Compound & System & Functional & Remark & Defect charge q stable over the whole In$_{0.5}$Ga$_{0.5}$As bandgap [e] \\
\hline
an As dangling bond (backed by two Ga and one In) with Se in place of the As near the interface of Al2O3 on In0.5Ga0.5As(110) & 0.6 Å into the In0.5Ga0.5As from interface 1, the upper (110) face of In0.5Ga0.5As against Al2O3 & HISS & one site in one model; shallow levels aren't counted & 0.00 \\